Simulation summary

formula & symmetry & functional & result \\
\hline
N2Re & #14 & PBEsol & direction-averaged CLTE (PBEsol, full QHA, T = 300 K) 3.3 ppm/°C; fraction of the positive contribution to thermal expansion canceled by modes with negative Grüneisen parameters at 300 K (PBEsol) 0.00 % \\
La2Be2GeSi & P63mc & PBEsol & direction-averaged CLTE (PBEsol, full QHA, T = 300 K) 9.3 ppm/°C; fraction of the positive contribution to thermal expansion canceled by modes with negative Grüneisen parameters at 300 K (PBEsol) 1 %; min. CLTE over all directions (PBEsol, T = 300 K) 8.0 ppm/°C; maximum linear thermal expansion coefficient over all directions at 300 K (PBEsol) 11.1 ppm/°C \\